C9H15F3O3 (space group P63) / r2SCAN+rVV10 shifted to the HSE06 gap / E_onset (direct absorption, α = 1/μm) 6.91 eV / calculated energy difference ΔE (absorption onset minus band gap) 0.45 eV / E_onset (direct absorption, α = 10/μm) 8.60 eV / direct contribution to the absorption coefficient at 589 nm 0.00 per μm / ideal solar cell efficiency η (thickness L = 0.5 μm, direct absorption) 0.0 %